First-principles data

compound  system  functional  remark  result
monoclinic HfO2  V_{O}-Nb_{Hf} complex, O site surrounded by 3 Hf atoms averaging 2.08 Å away, m_tot(q = +2) = 1 μB, m_tot(q = +1) = 0 μB  HSE06 + one-dimensional multiphonon theory  a lower electronic state was found; other routes probably dominate; depends on where the coupling is taken; such values missed their lab check badly, and real capture can be far faster  σn (direct multiphonon, 300 K, q = +2) 5.5e-17 cm²; σn (direct multiphonon, 150 K, q = +2) 1.5e-17 cm²; σn (direct multiphonon, 450 K, q = +2) 2e-16 cm²; nonradiative electron capture coefficient at 300 K, direct multiphonon emission, for a center initially in charge state +2 5.2e-10 cm³/s; Ea of the electron capture cross section around 300 K, defect initially in charge state +2 0.07 eV
GaN  Si_{N}, spin magnetic moments of 1 and 2 μB in charge states +2 and +1, respectively, metastable in charge state +2  r2SCAN + one-dimensional multiphonon theory with HSE06 coupling  one charge is never the lowest (negative U); the same atoms are lower as another defect; the carrier changes its orbital on the way; other routes probably dominate; such values missed their lab check badly, and real capture can be far faster  direct MPE hole capture cross section at 300 K (initial charge +1) 7.7e-21 cm²